Calculated properties

interface of In₀.₅₆₂₅Al₀.₄₃₇₅As₀.₆₂₅P₀.₃₇₅ with InAlAs (68.75% In) (substrate: InP(001)) by HSE06 + SOC => conduction-band offset (In₀.₆₈₇₅Al₀.₃₁₂₅As minus In₀.₅₆₂₅Al₀.₄₃₇₅As₀.₆₂₅P₀.₃₇₅) -0.337 eV, valence-band offset (In₀.₅₆₂₅Al₀.₄₃₇₅As₀.₆₂₅P₀.₃₇₅ minus In₀.₆₈₇₅Al₀.₃₁₂₅As) -0.231 eV, calculated bandgap of In₀.₅₆₂₅Al₀.₄₃₇₅As₀.₆₂₅P₀.₃₇₅ 1.572 eV, calculated bandgap of In₀.₆₈₇₅Al₀.₃₁₂₅As 1.003 eV
orthorhombic Y₃TaO₇(010) with a tetragonal ZrSiSe(001) overlayer by r2SCAN+rVV10 with HSE06 band edges (remark: this method failed a lab check: a barrier's change between two metals on one substrate) => n-type Schottky barrier height 2.36 eV, p-type Schottky barrier height 2.71 eV